DFT results

According to MACE-MPA-0 (machine-learned potential), Cd4SeTe3 (space group P3m1) (biaxially strained by -2% in the (0001) plane) (remark: without LO-TO splitting) has a highest-frequency Γ mode without LO–TO splitting of 172 cm⁻¹.